DFT results

PET-OMAD-S (machine-learned potential) run on cubic barium dichloride in Fm-3m, #225 finished: isotropic Poisson ratio (VRH) = 0.374, longitudinal sound velocity vl (polycrystalline) = 3.457 km/s, vt (polycrystal) = 1.552 km/s, Debye temperature from elastic constants = 164.6 K
DFT-PBEsol run on cubic antiperovskite Ca3NSb, -0.8% uniaxial deformation along [001] finished: calculated bandgap = 0.28 eV
WC run on hexagonal lanthanum sesquioxide in P-3m1, #164, -3.6% uniaxial deformation along [0001] finished: electron effective mass m* = 1.20 m0
DFT (LDA) run on ordered GaP0.5As0.5 in R-3m, #166, fixed Al2PAs cell finished: calculated bandgap = 0.00 eV [measured: unstrained GaP0.5As0.5 (alloy, F-43m): band gap 2.05 eV]
DFT-PBEsol run on NiCuAl2 in R3m (remark: without LO-TO splitting) finished: ω_max(Γ) = 362 1/cm
rigid-ion Morse (force field) run on tetragonal rutile tin(IV) oxide, -1% equibiaxial strain in (001) (remark: without LO-TO splitting) finished: ω_max(Γ) = 881 1/cm [measured: unstrained SnO2 (rutile, P42/mnm): highest zone-centre phonon 782 cm⁻¹ (single crystal, B2g, Raman active)]
DFT-PBEsol run on HfSiO4 in I41/amd finished: formation energy per atom = -3.32 eV per atom [measured: formation enthalpy -2050.6 kJ/mol (hafnon (zircon structure), 298 K, drop solution calorimetry)]
DFT-PBEsol run on YScGaN3 in P3m1, on the lattice of YScInN3 finished: electron effective mass m* = 0.38 m0